When SrAsO<sub>3</sub> in C2/m is calculated with HSE12s, the hole mass (harmonic mean over directions) is 0.577 m_e.

When CdAlCl<sub>4</sub> in P-1 is calculated with LDA (remark: doubtful), the hole mass (harmonic mean over directions) is 2.864 m_e.